| Crystal | Symmetry | Case | Theory | Result |
|---|---|---|---|---|
| indium gallium zinc oxide (InGaZnO4) | P2/m | (Mg_Zn + V_Ga) complex, row-ordered Ga/Zn, charge state -3 | r2SCAN | Q_Zn (Bader, single atom at r = 2.8 Å from the defect centre) 1.32 e; partial charge q from Bader analysis of one O atom 2.9 Å away from the defect center, the lower in signed value of 2 types there -1.37 e; net Bader charge of one oxygen atom located 2.9 Å from the center of the defect, for the higher-valued of 2 kinds of site there -1.27 e; partial charge q from Bader analysis of one O atom 3.4 Å away from the defect center, the lower in signed value of 2 types there -1.32 e; net Bader charge of one oxygen atom located 3.4 Å from the center of the defect, for the higher-valued of 2 kinds of site there -1.23 e; q_Bader(Zn) averaged over 2 atoms 3.6 Å from the defect center 1.31 e |
| wurtzite zinc monoxide | P63mc | (Mg_Zn + H_i) complex, charge +1, atom: Zn with 4 O at 1.90 to 2.26 Å and 3 Zn at 2.73 to 2.74 Å, 2.1 Å from the defect | r2SCAN | net Bader charge on Zn in the ground state 1.22 e; change in Zn Bader charge relative to the perfect crystal -0.05 e |